Simulation summary

We ran r²SCAN on amorphous silicon aluminum oxynitride (Al/(Si+Al) = 0.34, N/(N+O) = 0.43) (remark: a learned potential made the glass) and found that its static relative permittivity is 7.53. We ran r²SCAN on amorphous Si63La37 oxide (remark: a learned potential made the glass) and found that its static relative permittivity is 10.7.